Compound  Symmetry  System  Functional  Remark  Formation energy per atom [eV atom⁻¹]  experiment
Zr2B3  Cmcm  -  r²SCAN+rVV10  -  -0.96  -
V3Mn4Si  Pmmm, orthorhombic  -  PBEsol  -  -0.43  -
strontium tungsten oxide  I4_1/amd, tetragonal  -  PBEsol  -  -2.67  SrWO4 (tetragonal, I41/a): formation enthalpy -1656 kJ/mol
FeRh4ZnCd2  P4/mmm, tetragonal  -  HSE06  not the ground state; doubtful: it includes the strain energy of another functional's geometry  -0.31  -
LaY2Fe9  R-3m, rhombohedral  -  PBEsol  -  -0.01  -
Ti3PtS8  P-3m1, trigonal  -  HSE06+D3(BJ)  doubtful: it includes the strain energy of another functional's geometry  -1.28  -
ZnSb2  P-3m1, trigonal  -  PET-OMat-S (machine-learned potential)  -  0.09  -
Pb2ZnS3  I4/mmm, tetragonal  -  PBEsol  -  -0.49  -
Pb7SnS6Se2  C2/m  -  r2SCAN  -  -0.64  -
MgLu3Rh3Zn2  Amm2, orthorhombic  -  PBEsol  -  -0.65  -
Mg6FeCoC8  P-1, triclinic  -  HSE06  doubtful  0.27  -
BaAg2ZnSi  Imm2, orthorhombic  -  PBEsol  -  -0.18  -
C6Cl2N2S4  P2_1/c, monoclinic  -  LDA  doubtful: it includes the strain energy of another functional's geometry  0.06  -
Sc5PdSi4  P4/mmm  -  PBEsol  doubtful: the cell's symmetry or starting geometry may have kept it from a lower structure  -0.61  -
Sn2Ge3S5  Immm, orthorhombic  -  LDA  doubtful: it includes the strain energy of another functional's geometry  -0.40  -
Hf2Sn3Te10  P-3m1  -  MS-B86bl  doubtful: it includes the strain energy of another functional's geometry  -0.37  -
CsAu2Br3  Cmcm, orthorhombic  -  SevenNet-0 (machine-learned potential)  doubtful: it relaxed to a cell whose proportions differ from the given one's by over 8%  -0.71  -
Ti2CoAl3  Cmmm, orthorhombic  -  SOGGA11  -  -0.38  -
Mn3ZnC2  P63/mmc  spins ferromagnetic  rMS-RPBEl  doubtful: it includes the strain energy of another functional's geometry  0.00  -
Sc2TaNbN4O2  Pm  -  r2SCAN  -  -2.03  -
Mg2Be3Se4Te  Imm2, orthorhombic  -  r2SCAN  -  -0.98  -
ReNb2WSe8  P-6m2, hexagonal  -  r²SCAN+rVV10  -  -0.68  -
Y2CoIr2Ni  C2/m, monoclinic  -  PBEsol  -  -0.60  -
Co6PdGe4  P3m1, trigonal  -  PBEsol  -  -0.12  -